Calculated properties

| crystal | space group | functional | result |
|---|---|---|---|
| Mo12NiAl3 intermetallic | Pmmm | r2SCAN | absorptive part ε2 of the interband dielectric function averaged from 800 to 2500 nm 68 |
| Na4La3AcSe8 (sodium lanthanum actinium selenide) | R-3m | r2SCAN+rVV10 | selenium 4p occupation number per atom 4.8; Se 4p-band center vs. VBM (occupied states) -1.18 eV |